DFT results

Q: What does r2SCAN+rVV10 give for ScInSe2 [R-3m]?
A: The phonon contribution to the Helmholtz free energy (T = 50 K) is 22 meV per atom, the phonon contribution to the Helmholtz free energy (T = 100 K) is 15 meV per atom, the phonon contribution to the Helmholtz free energy (T = 200 K) is -13 meV per atom, the phonon contribution to the Helmholtz free energy (T = 298 K) is -51 meV per atom, the phonon contribution to the Helmholtz free energy (T = 600 K) is -214 meV per atom and the phonon contribution to the Helmholtz free energy (T = 1000 K) is -490 meV per atom.